Computed values

SmCsSe2 (R-3m) by PBEsol+SOC -> density of states within about 0.2 eV of the Fermi level 2.051 states/eV per atom, largest spin moment on one atom 5.162 μB, largest orbital moment on one atom, in size 1.988 μB
C6H6Br2N2O (P-1) by HSE06+D3 -> calculated band gap 3.97 eV
Ta4Rh (I4/m) by DFT-r2SCAN -> lattice constant a 7.183 Å, lattice constant c 3.321 Å, density 16.02 g/cm³, mean distance to the nearest neighbour 2.802 Å
KPN5O2 (P21/c) by DFT-PBEsol -> volume 16.0 Å³ per atom
CdI2-type VTe2, spin-polarized, FM by rev-vdW-DF2 -> formation energy -0.30 eV per atom
SrNi2Ge2 (I4/mmm) by DFT-PBEsol -> volume 17.3 Å³ per atom
SrIn2SnO6 (R-3), +1% (0001) biaxial strain by DFT-r2SCAN -> energy relative to the unstrained cell 2.651 meV/atom, mean in-plane stress, positive in tension 2.933 GPa
Sr2OsRhO6 (R-3) by HSEsol -> magnetic moment 0.30 μB per atom
Mg2PdO4 (Cmmm) by DFT-HSE06 -> electron effective mass 0.71 electron masses
Zn4S2SeTe (Ama2) by DFT-r2SCAN -> hole mass (harmonic mean over directions) 0.300 m_e, energy relative to the I-42m order 11.17 meV/atom
HfW2S8 (P-3m1) by PET-OMAD-S+D3(BJ) (machine-learned potential) -> elastic constant C11 70.83 GPa, elastic constant C12 64.53 GPa, elastic constant C13 22.75 GPa, elastic constant C33 29.69 GPa, elastic constant C44 14.56 GPa
CdHg2Zn2S5 (R3m) by DFT-PBEsol -> volume 22.7 Å³ per atom
K3RhO4 (I4/mmm) by DFT-HSE06 -> magnetic moment 0.25 μB per atom
Si2GeC3 (Cm), +1.6% biaxial strain in the (100) plane by GFN1-xTB (tight binding) -> hole mass (harmonic mean over directions) 0.866 m_e
WMn2Al (P4/mmm) by rSCAN (remark: doubtful) -> spin polarisation near the Fermi level 30.05 %
C (I4/mmm) by r2SCAN+D3(BJ) (remark: doubtful: the cell is unstable against strain in DFT) -> elastic constant C11 -176.0 GPa, elastic constant C12 704.7 GPa, elastic constant C13 -0.26 GPa, elastic constant C33 65.57 GPa, elastic constant C44 -4.14 GPa
FeCo4Ni2 (R3m), -0.5% (0001) biaxial strain by DFT-PBEsol -> lattice constant a 2.438 Å, lattice constant c 42.42 Å, density 9.329 g/cm³, mean distance to the nearest neighbour 2.436 Å, shortest distance from Ni to its first shell of neighbours 2.438 Å, longest distance from Ni to its first shell of neighbours 2.466 Å
RaO (F-43m) by DFT-HSE06 -> bulk modulus 48 GPa
CsCdN3O6 (R3) by MACE-MPA-0 (machine-learned potential) -> formation energy -0.84 eV per atom
BaAg2GeS3Se (P21) by DFT-PBEsol -> volume 23.8 Å³ per atom
Sr2HfMoO6 (Fm-3m), on the lattice of Ba2HfMoO6 by DFT-r2SCAN (remark: doubtful: the cells may be in different spin or electronic states, so their differences needn't come from the stated change) -> density of states within about 0.2 eV of the Fermi level 0.325 states/eV per atom
C16H4F10N4 (P-1), at a pressure of 2 GPa by r2SCAN+D3(BJ) -> longest distance from H to its first shell of neighbours 1.083 Å, change in volume -9.232 %
K2LaReN4 (I-4) by PET-OMat-S (machine-learned potential) (remark: doubtful: it relaxed to a cell whose proportions differ from the given one's by over 8%) -> lowest optical phonon at the zone centre (negative if imaginary) 64.69 cm⁻¹
LiGeBiSe3 (P3m1) by GAM -> volume 27.4 Å³ per atom